First-principles data

BiRhTe in P213, (210) surface / r²SCAN+rVV10 / surface energy 1.22 J/m2
Na<sub>2</sub>AgF<sub>4</sub> in No. 14, (11-2) slab / DFT (r2SCAN) / surface energy 0.38 J/m2
potassium tetraperoxotantalate (K<sub>3</sub>Ta(O<sub>2</sub>)<sub>4</sub>) in No. 121 / DFT-PBEsol / volume 15.0 Å³/atom
Sr<sub>2</sub>NiScPO<sub>3</sub> in No. 129 / DFT-PBEsol / bulk modulus 103 GPa